MACE-MPA-0 (machine-learned potential) run on Ga6C3N2 [#166] finished: C44 = 58.53 GPa, isotropic Poisson ratio (VRH) = 0.288, longitudinal wave velocity of the polycrystalline aggregate = 6.177 km/s, transverse acoustic velocity vT in polycrystalline form = 3.370 km/s, elastic-constant Debye temperature TD = 488.0 K
SOGGA run on ZrTiSi2Se2 [#99] finished: C44 = 96.03 GPa, isotropic Poisson ratio (VRH) = 0.213, longitudinal wave velocity of the polycrystalline aggregate = 6.471 km/s, transverse acoustic velocity vT in polycrystalline form = 3.909 km/s, elastic-constant Debye temperature TD = 503.7 K
MEAM (force field) run on Mn2CoNi9 [#123] finished: C44 = 103.6 GPa, isotropic Poisson ratio (VRH) = 0.312, longitudinal wave velocity of the polycrystalline aggregate = 5.762 km/s, transverse acoustic velocity vT in polycrystalline form = 3.011 km/s, elastic-constant Debye temperature TD = 448.4 K
PET-OMAD-S (machine-learned potential) run on InGa5BSb7 [#160] finished: C44 = 22.36 GPa, isotropic Poisson ratio (VRH) = 0.286, estimated Vickers hardness (empirical correlation) = 3.830 GPa, longitudinal wave velocity of the polycrystalline aggregate = 3.860 km/s, transverse acoustic velocity vT in polycrystalline form = 2.112 km/s, elastic-constant Debye temperature TD = 231.8 K
r2SCAN run on Ti3AuIn2 [#123], lattice parameters set to Sc3AuIn2 values finished: C44 = 40.25 GPa, largest local spin magnetic moment μ_spin = 1.149 Bohr magnetons
r2SCAN run on Hg2CdSTe2 [#119] finished: C44 = 14.83 GPa, isotropic Poisson ratio (VRH) = 0.373, longitudinal wave velocity of the polycrystalline aggregate = 2.992 km/s, transverse acoustic velocity vT in polycrystalline form = 1.348 km/s, elastic-constant Debye temperature TD = 142.4 K
SevenNet-0 (machine-learned potential) run on Fe6Co3PdNi2 [#123] finished: C44 = 74.53 GPa, isotropic Poisson ratio (VRH) = 0.336, longitudinal wave velocity of the polycrystalline aggregate = 4.554 km/s, transverse acoustic velocity vT in polycrystalline form = 2.265 km/s, elastic-constant Debye temperature TD = 332.7 K
MACE-MPA-0 (machine-learned potential) run on Au4NiCd [#123] finished: C44 = 42.43 GPa, isotropic Poisson ratio (VRH) = 0.415, longitudinal wave velocity of the polycrystalline aggregate = 3.074 km/s, transverse acoustic velocity vT in polycrystalline form = 1.169 km/s, elastic-constant Debye temperature TD = 152.8 K
PET-OMat-S (machine-learned potential) run on Ta4Ru2NiAl9 [#99] finished: C44 = 78.51 GPa, isotropic Poisson ratio (VRH) = 0.335, longitudinal wave velocity of the polycrystalline aggregate = 5.204 km/s, transverse acoustic velocity vT in polycrystalline form = 2.594 km/s, elastic-constant Debye temperature TD = 348.1 K
MACE-MPA-0 (machine-learned potential) run on Ti2AuAl [#139] finished: C44 = 96.94 GPa, isotropic Poisson ratio (VRH) = 0.333
PET-OMat-S (machine-learned potential) run on MnAgTl2Te4 [I-42m] finished: C44 = 13.29 GPa, isotropic Poisson ratio (VRH) = 0.366, longitudinal wave velocity of the polycrystalline aggregate = 2.564 km/s, transverse acoustic velocity vT in polycrystalline form = 1.180 km/s, elastic-constant Debye temperature TD = 119.4 K
PET-OMat-S+D3(BJ) (machine-learned potential) run on Cs2NaSbClF5 [#107] finished: C44 = 8.46 GPa, isotropic Poisson ratio (VRH) = 0.316, longitudinal wave velocity of the polycrystalline aggregate = 3.265 km/s, transverse acoustic velocity vT in polycrystalline form = 1.695 km/s, elastic-constant Debye temperature TD = 203.7 K